Simulation summary

According to r2SCAN+rVV10, SrPdBi (space group Pnma) has an average imaginary part of the interband relative permittivity (800–2500 nm) of 17.
According to DFT-r2SCAN, ordered Zr0.5Ti0.5Si2 (space group Amm2, no. 38) has an average imaginary part of the interband relative permittivity (800–2500 nm) of 33.
According to r2SCAN+rVV10, NbPdSe5 (space group Cmcm, no. 63) has an average imaginary part of the interband relative permittivity (800–2500 nm) of 23.
According to DFT-r2SCAN, ZrTaGe2Sb2 (space group P4mm, no. 99) has an average imaginary part of the interband relative permittivity (800–2500 nm) of 17.